Computed values

At the DFT (r2SCAN) level, RuAl5 (P2/m) shows a volume of 14.9 Å³/atom.
At the PET-OMAD-S (machine-learned potential) level, VTiSiC3 (P3m1) (+2.4% shear strain between [11-20] and [1-100]) shows a lowest optical phonon at the zone centre (negative if imaginary) of 114.4 cm⁻¹.
According to MS-B86bl, RbGeSbBr6 (P312) (+2% uniaxial strain along [0001]) has an energy relative to the unstrained cell of 0.243 meV/atom and a uniaxial stress, positive in tension of 0.098 GPa.
At the PET-OMAD-S (machine-learned potential) level, TaW2B6 (R-3m) (-1.5% uniaxial strain along [11-20]) shows a volume of 8.8 Å³/atom.
According to M06-SX, monoclinic NiP2 (C2/c) (+3% biaxial strain in the (010) plane, other dimensions held) (remark: doubtful: the k-points may have missed a band edge, or a crossing of bands) has a calculated smallest direct gap of 2.072 eV. Experimentally, unstrained NiP2 (C2/c) has an optical gap of 0.73 eV (298 K).
According to LDA (VWN), Pt2RhZn (Pmm2) has a calculated band gap of 0.00 eV.
At the DFT (r2SCAN) level, ordered GaP0.8As0.2 (R3m) (remark: without LO-TO splitting) shows a highest zone-center phonon of 386 cm-1.
At the DFT (r2SCAN) level, Ta2HfB6 (P6/mmm) (on the lattice of Ta2NbB6) shows a resistivity at 300 K of 7.4 μΩ cm.